First-principles data

H-covered Si(110) with one adatom bound to each topmost Si, etch step (*Si)(*SiH)2SiH + HF(g) + NH3(g) → (*Si)(*SiH)2SiF + H2(g) + NH3(g) (HF replacing H, with NH3 as the proton's relay), 1.25 nm² supercell / r2SCAN+rVV10 (remark: this method missed its lab check on barriers) / energy barrier from the adsorbed reactants to the transition state: 0.80 eV / E(TS) − E(separated reactants): -0.09 eV / E(TS) − E(adsorbed products): 1.17 eV
a-InGaZnO4 (low density, 5.53 g/cc), O atom (bonded to 1 In, 1 Ga and 1 Zn at 1.80 to 2.14 Å), defect-free quenched configuration #1 / r²SCAN (remark: such values missed their lab check; a learned potential made the glass) / ¹⁷O NMR quadrupolar coupling parameter C_Q: 5.01 MHz / quadrupole asymmetry parameter η: 0.85
AlH(iPr-amd) adsorbed on Co(0001), iPr-amd: N,N'-diisopropylacetamidinate / rev-vdW-DF2 (remark: some starts fell apart, so it may be short-lived) / d_min(Al–Co), adsorbate Al to surface Co: 2.35 angstrom / d_min(C–Co), adsorbate C to surface Co: 2.00 angstrom / d_min(N–Co), adsorbate N to surface Co: 2.02 angstrom / length of the longest C-C bond within the adsorbed species: 1.54 angstrom / longest C–N bond in the adsorbed species: 1.52 angstrom / Al–N bond distance in the adsorbate: 1.93 angstrom
isolated neutral As–Xe diatomic system, lowest electronic state found, relative to the separated-atom limit / scalar-relativistic ωB97M-V (remark: not checked against measurements) / pair potential V(r) at r = 1.3 Å: 68.66 eV / pair potential V(r) at r = 1.4 Å: 47.74 eV / pair potential V(r) at r = 1.5 Å: 33.17 eV / pair potential V(r) at r = 1.6 Å: 23.02 eV / pair potential V(r) at r = 1.8 Å: 11.10 eV / pair potential V(r) at r = 2 Å: 5.492 eV
isolated neutral Si–Te diatomic system, head-on impact, CM-frame energies, lowest electronic state obtained / scalar-relativistic LDA (remark: not checked against measurements) / distance of closest approach at 1000 eV: 0.556 angstrom / distance of closest approach at 3000 eV: 0.3744 angstrom
F_O in amorphous In-Ga-Zn-O (In:Ga:Zn = 4:1:1), In–O bond distances of 2.07, 2.10 and 2.23 Å at this oxygen site before the defect is introduced / HSE (remark: a learned potential made the glass; not checked against measurements; one site in one model) / incorporation energy of ½F2 into the O vacancy (initial charge 0, final charge +1, Fermi energy at the CBM, negative if exothermic): -4.76 eV / incorporation energy of ½F2 into the O vacancy (initial charge +2, final charge +1, Fermi energy at the CBM, negative if exothermic): -4.23 eV
gas-phase reaction Hf(nPr)4 → HfH(nPr)3 + propene / transition-state theory on r2SCAN-D4//PBE0-D3(BJ) (remark: not checked against measurements; the saddle lies below the separated products) / decadic logarithm of k∞ in s⁻¹ at a temperature of 200 °C: 0.0 / decadic logarithm of k∞ in s⁻¹ at a temperature of 300 °C: 2.3 / decadic logarithm of k∞ in s⁻¹ at a temperature of 400 °C: 3.9
clean TiN(100), reaction Zr(NMe2)4 → C8H23N4Zr* + H* (by C-H scission, with the H going to the surface's N; Zr(NMe2)4 = tetrakis(dimethylamido)zirconium), 1.16 nm² surface unit cell / optB88-vdW//r2SCAN+rVV10 (remark: r2SCAN+rVV10 missed its lab check on barriers) / Ea from the adsorbed state: 1.42 eV / apparent barrier (transition state vs. separated reactants): -1.54 eV
Mo(NtBu)2(NMe2)2 adsorbed on β-Si3N4(0001) with 6.0 NH2 and 6.0 NH per nm², adsorbed as the whole molecule, 0.67 per square nanometre / HSE06-D3//r2SCAN+rVV10 (remark: not checked against measurements) / E_ads (negative for stable adsorption): -0.89 eV
electron-induced dipolar dissociation of gaseous GaH2F into F⁻ and GaH2⁺ / r2SCAN-D4//ωB97X-D3(BJ) (remark: not checked against measurements) / thermochemical threshold at 0 K: 9.50 eV
CoSi2 (cobalt disilicide) (space group Fm-3m, #225), unsupported 1.84-nm-thick nanosheet with (111) faces, made, 18 atomic planes, both surfaces ending in Si 0.77 Å above the adjacent Co plane as cut, ordered N overlayer adsorbed on the upper surface at a coverage of 8.2 atoms nm⁻² / PBEsol on rescaled r2SCAN geometries / density of states at the Fermi energy per conductor atom: 0.387 states/(eV atom)
N_O in amorphous In-Ga-Zn-O (In:Ga:Zn = 2:2:1), on O site, pre-defect bond distances to Ga/Zn/In = 1.83/1.99/2.18 Å / DD-PBE0 (remark: a learned potential made the glass; not checked against measurements, and a related check on crystals missed; a single hole may be bound too weakly; one site in one model) / Ec − ε(1+/0): 1.27 eV / Ec − ε(0/1-): 1.12 eV / ε(1+/0) − Ev: 2.12 eV / ε(0/1-) − Ev: 2.27 eV
gas-phase dipolar dissociation e⁻ + Pt(CO)3 → Pt(CO)2⁻ + CO⁺ + e⁻ / PBE0-D3(BJ)//ωB97X-D3(BJ) (remark: not checked against measurements) / thermochemical threshold at 0 K: 14.02 eV
native oxide of Co metal (wurtzite CoO(0001) model, 5.7 bridging OH groups per nm²), reaction [C2H3O2]* + HfCl4 → Cl* + [C2H3O2]HfCl3* at a full inhibitor layer of acetic acid (bound by AcOH + OH* → C2H3O2* + H2O; 5.7 per nm²), 1.40 nm² surface unit cell / optB88-vdW//r2SCAN+rVV10 (remark: not checked against measurements; in the adsorbed product the ligand only bridges to the surface; this method nearly closes the oxide's gap) / ΔE, separated reactants → adsorbed products: -1.47 eV
LiPdIn2 (space group Fm-3m, #225), DFT-r2SCAN optimised crystal structure / r2SCAN with spin–orbit coupling + Boltzmann transport with a constant mean free path (remark: not checked against measurements) / orbital magnetoresistance with the field perpendicular to the current (three-axis average, field × mean free path = 100 T nm): 0.77 % / orbital magnetoresistance with the field perpendicular to the current (three-axis average, field × mean free path = 1000 T nm): 23 % / orbital magnetoresistance with field parallel to current (average of three axes, B times mean free path = 100 T nm): 0.43 % / orbital magnetoresistance with field parallel to current (average of three axes, B times mean free path = 1000 T nm): 17 %
Ir (iridium) (space group Fm-3m, #225), unsupported Ø 1 nm nanowire with [100] axial orientation, made, 21-atom repeat unit, axial transport at 300 K / PBEsol on rescaled r2SCAN geometries (remark: not checked against measurements) / ballistic conductance Gb with EF shifted by -0.2 eV: 12.3 G₀ / ballistic conductance Gb with EF shifted by -0.1 eV: 12.4 G₀ / ballistic conductance Gb with EF shifted by +0.1 eV: 6.91 G₀ / ballistic conductance Gb with EF shifted by +0.2 eV: 7.24 G₀
non-crystalline Ga2O3, O atom (bonded to 3 Ga; 2.85 Å from the defect) at an O vacancy holding two H (charge 0; as two H on metals; the missing O was bonded to 3 Ga; nearest metals Ga at 1.6 Å, Ga at 1.8 Å, Ga at 2.7 Å, Ga at 2.8 Å and Ga at 3.4 Å) / LAK on r2SCAN geometries (remark: such values missed their lab check; a learned potential made the glass) / ¹⁷O NMR quadrupolar coupling parameter C_Q: 5.93 MHz
a-HfO2 slab with 6.7 surface OH per nm², reaction [C6H6N]* + Hf(MeCp)2Me2 → Me* + [C6H6N]Hf(MeCp)2Me (Hf(MeCp)2Me2 = dimethylbis(methylcyclopentadienyl)hafnium) at a full inhibitor layer of aniline (bound by aniline + OH* → C6H6N* + H2O; 4.2 per nm²), 1.19 nm² surface unit cell / rev-vdW-DF2//r2SCAN+rVV10 (remark: not checked against measurements; one patch of a glass that a learned potential made) / ΔE, separated reactants → adsorbed products: -0.65 eV / reaction energy between isolated reactants and isolated products: 0.42 eV
amorphous Si2N2O with 1.7 NH2, 3.4 OH and 3.4 NH per nm², reaction PH2(tBu) → C4H10P* + H* (by P-H scission, with the H going to the surface's N or O, opening one of the surface's Si-N bonds; PH2(tBu) = (tert-butyl)phosphine), 1.18 nm² cell, gas at 10 Pa / transition-state theory on r2SCAN+rVV10 (remark: this method missed its lab check on sticking probabilities; its edge-sharing tetrahedra may be unusually reactive; one patch of a glass that a learned potential made; the product can fall back, so it assumes a further step that takes 1 s; the slab has a lower form) / log10 of the net rate per site in s⁻¹ at 150 °C, ignoring competing reactions: -15.7 / log10 of the net rate per site in s⁻¹ at 250 °C, ignoring competing reactions: -12.8 / log10 of the net rate per site in s⁻¹ at 350 °C, ignoring competing reactions: -11.0 / log10 of the net rate per site in s⁻¹ at 450 °C, ignoring competing reactions: -11.0
gas-phase reaction AlMe2(OiPr) + H2O → AlMe(OH)(OiPr) + CH4 / transition-state theory on PBE0-D3(BJ) (remark: not checked against measurements; the reactants first form a complex; the barrier from the reactants' complex may be much higher) / log10(k′/s⁻¹), with k′ the pseudo-first-order rate constant at 100 Pa co-reactant and 200 °C: 3.6 / log10(k′/s⁻¹), with k′ the pseudo-first-order rate constant at 100 Pa co-reactant and 300 °C: 3.4 / log10(k′/s⁻¹), with k′ the pseudo-first-order rate constant at 100 Pa co-reactant and 400 °C: 3.3
Hf2Si (dihafnium silicide) (space group I4/mcm, #140), Hf_Si–V_Si defect complex / r²SCAN (remark: not checked against measurements) / pairing energy (isolated defects minus complex) for Si vacancy and Hf on Si's site: 0.88 eV
initially bare NiAl(110), after adsorbing 17.3 F per nm², removal of one surface atom as AlF3(g), 0.92 nm² cell / RPBE//r2SCAN+rVV10 (remark: not checked against measurements; a rebuilt layer, which a real surface needn't reach; an upper bound) / removal energy of the most easily removed site found, with surface species providing any ligands: 1.12 eV
Ru2Si (space group Pnma, #62), point defect v_Si / RPBE (remark: not checked against measurements; its lowest form is Ru vacancy plus Ru on Si's site) / pairing energy (isolated defects minus complex) for Ru vacancy and Ru on Si's site: 0.27 eV
isolated TiO2(101) slab of 4 cation layers cleaved from bulk anatase (I41/amd), double-sided adsorption, 2 H2O per side per (2×1) cell of 39 Å² / r2SCAN+rVV10 (remark: not checked against measurements) / mean cation Bader charge QB in cation layer 1 from the surface, averaged over the upper and lower faces: 2.33 e / mean cation Bader charge QB in cation layer 2 from the surface, averaged over the upper and lower faces: 2.36 e
F⁻ attack in aqueous solution that breaks the Si–Si bond of Si(OH)2-Si on a (100)-type edge of a ten-atom silicon cage passivated with hydrogen, 1 M etchant, 3 more waters treated explicitly, associative channel / LC-ωPBE-D3(BJ)/SMD//B3LYP-D4 (remark: this method missed its lab check; the change with temperature is unreliable) / log10 k (Eyring, per bond, k in s⁻¹, 80 °C, 1 M etchant): 3.2
gaseous MeCp⁺, triplet, cation of: methylcyclopentadienyl radical / ωB97X-D3(BJ) (remark: a ground state's spin is unsure) / zero-point energy EZP: 2.964 eV
polar o-Hf0.5Zr0.5O2 with 9.38% of the cations replaced by Cd and 4.69% of the O sites left vacant as compensation, zero external stress, random alloy modelled by one Zr15Hf14Cd3O61 SQS / r²SCAN (remark: not checked against measurements; the polar phase is strongly distorted; a more distorted form of the stress-free polar phase is lower) / Hill bulk modulus, BH: 190 GPa / shear modulus G (VRH): 70 GPa
amorphous InZnO_x (In/Zn = 2/1), O atom (bonded to 2 In and 2 Zn; 2.73 Å from the defect) at interstitial H (charge -1; as a hydroxyl; nearest metals Zn at 2.5 Å, Zn at 2.6 Å, In at 2.6 Å, In at 2.6 Å and In at 2.8 Å) / LAK on r2SCAN geometries (remark: such values missed their lab check; a learned potential made the glass; it may ionize in a larger cell; metals trap two of the electrons, and in HSE06 such forms are almost never as stable as charge +1; includes a lasting rearrangement of the glass) / ¹⁷O NMR quadrupolar coupling parameter C_Q: 1.68 MHz
the gas-phase reaction HF + Si(OCH3)(OSiH3)3 → CH3OH + SiF(OSiH3)3, second reactant: a molecular model of a methoxy group; surface modeled: silica / ωB97X-D3(BJ) / bond length r(H–F) (reactant 1, reacting bond): 0.93 angstrom / Mayer bond order of the reacting H-F bond in the first reactant: 0.97 / Si–O bond length (reacting bond, second reactant): 1.62 angstrom / Mayer bond order of the reacting Si-O bond in the second reactant: 1.24 / Hirshfeld partial charge on Si at the reaction site of the second reactant: 0.6 e
α-quartz silicon dioxide (space group P3221, #154), Al_Si–B_Si center, charge -1, spin 1/2, about C1 symmetry, nucleus: Al with 4 O at 1.70 to 1.84 Å, part of the defect, 1.84 Å from the atom with the most spin / PBEsol on HSE06 geometries (remark: HSE06, which gave the structure, may spread the hole too far; the isotropic part lacks core polarization) / isotropic hyperfine parameter a for ²⁷Al: -21.6 MHz / ²⁷Al dipolar hyperfine coupling b (A∥ = a_iso + 2b): 0.96 MHz
a-InGaZnO (In:Ga:Zn = 4:2:3), O atom (bonded to 2 In, 1 Ga and 1 Zn at 1.83 to 2.35 Å), defect-free quenched configuration #3 / HSE06 on r2SCAN geometries (remark: such values missed their lab check; a learned potential made the glass) / ¹⁷O NMR quadrupolar coupling parameter C_Q: -2.46 MHz
cyclic C(C(CH2)(CH3))CHCHC(CH3)CHCH adsorbed on Ru(0001) / rev-vdW-DF2 / vibrational zero-point energy change accompanying adsorption: -0.1 eV / net Bader charge of the adsorbate: -0.59 e / change in work function due to adsorption of one adsorbate per 1.59 nm²: -0.98 eV / highest harmonic vibrational frequency of the adsorbate: 3077 cm-1